Calculated properties

Q: What does r²SCAN+rVV10 give for P4/mmm FePt(100) on a R$\bar{3}$m SrSn$_{2}$As$_{2}$(0001) substrate?
A: The work of separation is 2.12 J/m2, the minimum distance across the interface d$_{min}$ is 2.62 Å and the contact potential difference V$_{CPD}$ is 0.87 eV.

Task: estimate the DFT (r2SCAN) result for PdCu on AlGaSb2(001).
Answer: interfacial energy per unit area (γ$_{int}$) -0.62 J/m2

Task: estimate the r²SCAN+rVV10 result for R$\bar{3}$c LaAlO$_{3}$(01$\bar{1}$2) on a P4/mmm TiAl(001) substrate, which rearranged (remark: carriers leaked into the film; an idealized interface; this method failed its lab check).
Answer: inverse interfacial capacitance density at fixed ionic positions 0.9 m²/F and interface contribution to EOT (frozen ions) 0.3 Å

Task: estimate the r²SCAN+rVV10 result for P42/mnm TaO2(110) on Fd-3m Ge(100) (remark: this method failed a lab check: work of separation).
Answer: work of separation 1.24 J/m2

Task: estimate the HSE06 with spin–orbit coupling result for the junction between Ge and Zn$_{0.9375}$Mg$_{0.0625}$S$_{0.1875}$Se$_{0.8125}$ on a (110) Ge substrate.
Answer: VBM of the first layer relative to the second layer 1.680 eV, computed bandgap of the first layer 0.716 eV and computed bandgap of the second layer 2.443 eV

Q: What does r²SCAN with HSE06 band edges give for IrSi on AlN(0001) (remark: this method failed its lab check)?
A: The n-type Schottky barrier is 3.35 eV and the p-type Schottky barrier is 2.25 eV.

Q: What does r²SCAN+rVV10 give for CuZn(110) on YAlO3(100) (orthorhombic perovskite structure)?
A: The metal–substrate distance is 2.16 Å.

Task: estimate the r²SCAN+rVV10 result for the Cr(100)–monolayer BiOI interface.
Answer: unrelaxed separation energy per unit area 1.567 J/m2, interlayer spacing at the contact 1.928 Å, work function Φ of the contact 4.161 eV and vacuum-level shift ΔE$_{vac}$ upon sheet adsorption -0.025 eV

Q: What does DFT (r2SCAN) give for Nb3Te on 6H-SiC(0001)?
A: The interfacial energy per unit area (γ$_{int}$) is 1.81 J/m2.

Q: What does r²SCAN+rVV10 give for Cmcm CrB(010) on a P6$_{3}$mc InN(10$\bar{1}$0) substrate?
A: The minimum distance across the interface d$_{min}$ is 1.90 Å and the dipole potential step across the interface is -0.25 eV.

Q: What does r²SCAN+rVV10 give for the Pd(111)–Si-terminated V$_{3}$Si(111) interface (remark: this method failed its lab check)?
A: The work of separation is 4.65 J/m2, the W$_{adh}$ (upper limit 2 × metal surface energy) is 3.78 J/m2 and the wetting angle θ is 0 degrees.

Task: estimate the r²SCAN+rVV10 with HSE06 band edges result for 1L-InSe/1L-SnS$_{2}$.
Answer: CBM of the top layer relative to the bottom layer 0.838 eV